Calculated properties

LDA+U predicts that tetragonal rubidium manganese chloride (RbMnCl3) [P4/mbm] (120° spiral spin structure) has a magnetic moment of 0.00 μB per atom.
DFT-PBEsol gives orthorhombic LaFeCuAl5 intermetallic [Imm2] a density of states within about 0.2 eV of the Fermi level of 0.502 states/eV per atom.
DFT-r2SCAN predicts that tetragonal magnesium cadmium zinc selenide (Mg2CdZn2Se5) [I-4m2] (uniaxial [100] strain of +3.6%) has an electron effective mass of 0.16 electron masses.
DFT-HSE06 predicts that hexagonal nickel gallium oxide (NiGaO3) [P63/mmc] (using the MnGaO3 cell parameters) has a largest spin moment on one atom of 1.360 μB.
DFT-HSE06 predicts that monoclinic Ca4MgCdP2As2 [Cm] ((001) biaxial strain, ε = +0.5%) has a calculated smallest direct gap of 2.074 eV, an energy relative to the unstrained cell of 0.359 meV/atom and a mean in-plane stress, positive in tension of 0.532 GPa.
DFT-PBEsol predicts that PdNi5 [C2/m] (spins ferromagnetic) has a magnetic moment of 0.57 μB per atom.
DFT-r2SCAN predicts that TaIrCu4 [F-43m] has a density of states within about 0.2 eV of the Fermi level of 0.204 states/eV per atom, a shear modulus (Hill average) of 99.03 GPa, a Young's modulus (Hill average) of 260.4 GPa, an elastic constant C11 of 386.1 GPa, an elastic constant C12 of 158.6 GPa and an elastic constant C44 of 90.27 GPa.
DFT-r2SCAN predicts that monoclinic RhSiS [P21/c] has a reflectance at 589 nm of 40.18 %, a refractive index at 589 nm of 3.845, an extinction coefficient at 589 nm of 1.496, a refractive index at 193 nm of 1.808 and an extinction coefficient at 193 nm of 1.952.